Computed values

Calculations on strontium on the beryllium site (Sr_Be) in wurtzite BeO (space group P6₃mc) with HSE06 yield a nearest-neighbour Sr–O distance, charge state +1 of 2.12 Å, an off-center distance of the Sr dopant, charge state +1 of 0.11 Å, a nearest-neighbour Sr–O distance, charge state 0 of 2.14 Å, an off-center distance of the Sr dopant, charge state 0 of 0.05 Å, a nearest-neighbour Sr–O distance, charge state -2 of 2.15 Å and an off-center distance of the Sr dopant, charge state -2 of 0.07 Å. With DD-RSH-CAM, we obtain for strontium on the lithium site (Sr_Li) in ferroelectric NbLiO₃ (space group R3c) a nearest-neighbour Sr–O distance, charge state +1 of 2.29 Å, an off-center distance of the Sr dopant, charge state +1 of 0.46 Å, a nearest-neighbour Sr–O distance, charge state 0 of 2.29 Å and an off-center distance of the Sr dopant, charge state 0 of 0.42 Å.